Computed values

Q: What does HSE06 give for Ti3Mn3Zn4O16 (R32)?
A: The magnetization M is 0.00 μB/atom.

Task: estimate the r²SCAN+rVV10 result for TiYSb (P4/nmm).
Answer: magnetization M 0.00 μB/atom

Task: estimate the r²SCAN+D4 result for dialuminum tritelluride (C2/m).
Answer: magnetization M 0.00 μB/atom

Q: What does r²SCAN+rVV10 give for CsHf12In3Bi3 (C2/m)?
A: The magnetization M is 0.00 μB/atom.

Q: What does HSE06 give for beryllium telluride (P42/mnm)?
A: The magnetization M is 0.00 μB/atom.

Q: What does r²SCAN+rVV10 give for RbLaSi2Te2O12 (P312)?
A: The magnetization M is 0.00 μB/atom.

Task: estimate the r²SCANh result for Li3AsSe4 (I-42m).
Answer: magnetization M 0.00 μB/atom

Task: estimate the r2SCAN result for SnTiBa3S7 (P63).
Answer: magnetization M 0.00 μB/atom